Ga2Au2AgSc [P-3m1, No. 164] / r²SCAN (remark: metallic, and in good metals electrons carry most of the heat) / B/G 3.30 / longitudinal wave speed cL 3.70 km s⁻¹ / transverse speed of sound 1.72 km s⁻¹ / Debye sound velocity vD 1.93 km s⁻¹ / θD 221 K / κ_min 0.58 W/mK
PdTeSe2 [P2/c, No. 13] / r²SCAN / ΔHf -0.15 eV atom⁻¹
AuAgMgBa2 [P4/nmm, No. 129] / r²SCAN / ħω_p (intraband, unscreened) 3.11 eV / smallest principal Drude plasma energy ħω_p 1.51 eV / lowest volume plasmon energy Ep 3.33 eV / energy width of the transparent range above the plasmon 0.00 eV / quasi-static Q_LSPR (−ε1/ε2) at 633 nm 1.4 / solar-weighted absorptance of an optically thick sample 31 %
Tm3Sb [P42/n] / r2SCAN+rVV10 / maximum ρλ over the transport axes 62.8 ×10⁻¹⁶ Ω m² / degree of spin polarization of the current -35 %